First-principles data

Formula & Case & Method & Remark & log10 of the first-order rate coefficient at the high-pressure limit, in s⁻¹, at 200 °C & log10 of the first-order rate coefficient at the high-pressure limit, in s⁻¹, at 300 °C & log10 of the first-order rate coefficient at the high-pressure limit, in s⁻¹, at 400 °C \\
\hline
gas-phase reaction Ga(nBu)Cl2 → GaHCl2 + C4H8 & C4H8: 1-butene & transition-state theory on ωB97M-V//PBE0-D3(BJ) & not checked against measurements & -6.8 & -3.3 & -0.8 \\
gas-phase reaction Hf(NEt2)(OMe)3 → HfH(OMe)3 + EtN=CHMe & - & transition-state theory on PBE0-D3(BJ) & not checked against measurements; the saddle lies below the separated products & -5.8 & -2.6 & -0.2 \\
gas-phase reaction SiH3(NHEt) → SiH2 + EtNH2 & - & transition-state theory on r2SCAN-D4//PBE0-D3(BJ) & not checked against measurements; the saddle lies below the separated products & -16.8 & -11.6 & -7.9 \\
the gas-phase reaction SiCl3(NHtBu) → SiCl3(NH2) + Me2C=CH2 & - & transition-state theory on PBE0-D3(BJ) & not checked against measurements & -15.1 & -10.0 & -6.4 \\
gas-phase reaction Be(OEt)2 → BeH(OEt) + MeCHO & - & transition-state theory on r2SCAN-D4//PBE0-D3(BJ) & not checked against measurements; the saddle lies below the separated products & -6.6 & -3.0 & -0.5 \\
gas-phase reaction AlMe2(NiPr2) → AlMe2(NHiPr) + propene & - & transition-state theory on ωB97M(2)//PBE0-D3(BJ) & not checked against measurements & -18.1 & -12.6 & -8.7 \\
gas-phase reaction SbH2(NHtBu) → SbH + tBuNH2 & - & transition-state theory on r2SCAN-D4//PBE0-D3(BJ) & not checked against measurements; the products need a change of spin & -4.7 & -1.5 & 0.7 \\
gas-phase reaction Zn(OEt)2 → ZnH(OEt) + MeCHO & - & transition-state theory on r2SCAN-D4//PBE0-D3(BJ) & not checked against measurements & -1.8 & 0.8 & 2.7 \\
gas-phase reaction WHBr3 → WBr2 + HBr & - & transition-state theory on r2SCAN-D4//PBE0-D3(BJ) & not checked against measurements; the products need a change of spin & -20.5 & -14.4 & -10.1 \\
gas-phase reaction PH2(CF3) → PH + CHF3 & - & transition-state theory on ωB97M-V & not checked against measurements; the program warned about an electronic state; the products need a change of spin & -20.2 & -14.3 & -10.1 \\
gas-phase reaction SbH2(NiPr2) → SbH2(NHiPr) + propene & - & transition-state theory on PBE0-D3(BJ) & not checked against measurements & -14.8 & -9.9 & -6.5 \\
gas-phase reaction Si(nBu)(OMe)3 → SiH(OMe)3 + C4H8 & C4H8: 1-butene & transition-state theory on ωB97M-V//PBE0-D3(BJ) & not checked against measurements & -23.4 & -17.1 & -12.6 \\
the gas-phase reaction MoEt4 → MoHEt3 + C2H4 & - & transition-state theory on ωB97M-V//PBE0-D3(BJ) & not checked against measurements & -3.5 & -0.8 & 1.2 \\
gas-phase reaction SiCl3(NEtMe) → SiHCl3 + MeN=CHMe & - & transition-state theory on ωB97M(2)//PBE0-D3(BJ) & not checked against measurements & -19.4 & -13.7 & -9.7 \\
gas-phase reaction BEt3 → BHEt2 + C2H4 & - & transition-state theory on ωB97M-V & not checked against measurements & -3.6 & -0.7 & 1.3 \\
gas-phase reaction SiMe3(NiPr2) → SiHMe3 + iPrN=CMe2 & - & transition-state theory on ωB97M(2)//PBE0-D3(BJ) & not checked against measurements & -23.3 & -17.0 & -12.5 \\
the gas-phase reaction SnH3F → SnH2 + HF & - & transition-state theory on PBE0-D3(BJ) & not checked against measurements & -8.7 & -4.7 & -1.9 \\
the gas-phase reaction BH2Br → BH + HBr & - & transition-state theory on ωB97M-V//PBE0-D3(BJ) & not checked against measurements; the saddle lies below the separated products & -31.7 & -23.5 & -17.8 \\
gas-phase reaction Ta(tBu)Cl4 → TaHCl4 + Me2C=CH2 & - & transition-state theory on ωB97M(2)//PBE0-D3(BJ) & not checked against measurements; the saddle lies below the separated products & 2.2 & 4.0 & 5.2 \\
gas-phase reaction BH2(NiPr2) → BH3 + iPrN=CMe2 & - & transition-state theory on ωB97M-V//PBE0-D3(BJ) & not checked against measurements; the saddle lies below the separated products & -7.3 & -3.6 & -1.0 \\
the gas-phase reaction As(OiPr)3 → AsH(OiPr)2 + Me2CO & - & transition-state theory on ωB97M-V//PBE0-D3(BJ) & not checked against measurements & -10.1 & -6.1 & -3.2 \\
the gas-phase reaction GeCl3(NHEt) → GeCl3(NH2) + C2H4 & - & transition-state theory on ωB97M-V//PBE0-D3(BJ) & not checked against measurements & -19.9 & -14.0 & -9.8 \\
gas-phase reaction BMe2(NEt2) → BHMe2 + EtN=CHMe & - & transition-state theory on r2SCAN-D4//PBE0-D3(BJ) & not checked against measurements & -11.5 & -7.1 & -4.0 \\
gas-phase reaction SeHCl → Se + HCl & - & transition-state theory on ωB97M(2)//ωB97M-V & not checked against measurements; the products need a change of spin & -8.6 & -4.8 & -2.1 \\
gas-phase reaction SiF3(O2CH) → SiHF3 + CO2 & - & transition-state theory on PBE0-D3(BJ) & not checked against measurements & -11.6 & -7.3 & -4.3 \\
gas-phase reaction SnCl3(NHEt) → SnCl3(NH2) + C2H4 & - & transition-state theory on PBE0-D3(BJ) & not checked against measurements & -15.4 & -10.3 & -6.7 \\
gas-phase reaction SeH(OEt) → Se + EtOH & - & transition-state theory on r2SCAN-D4//PBE0-D3(BJ) & not checked against measurements; the products need a change of spin & -4.6 & -1.5 & 0.7 \\
gas-phase reaction GeCl3(NHtBu) → GeCl3(NH2) + Me2C=CH2 & - & transition-state theory on PBE0-D3(BJ) & not checked against measurements & -14.2 & -9.3 & -5.8 \\
gas-phase reaction Sb(NEtMe)3 → Sb(NHMe)(NEtMe)2 + C2H4 & - & transition-state theory on PBE0-D3(BJ) & not checked against measurements & -14.8 & -9.9 & -6.4 \\
gas-phase reaction SiH3(CH2Ph) → SiH2 + toluene & - & transition-state theory on PBE0-D3(BJ) & not checked against measurements & -16.7 & -11.4 & -7.6 \\
gas-phase reaction SnH3(OSiMe3) → SnH2 + SiMe3(OH) & - & transition-state theory on ωB97M-V//PBE0-D3(BJ) & not checked against measurements & -10.5 & -6.4 & -3.4 \\
gas-phase reaction Se(OiPr)2 → Se(OH)(OiPr) + propene & - & transition-state theory on ωB97M(2)//PBE0-D3(BJ) & not checked against measurements & -12.5 & -7.8 & -4.6 \\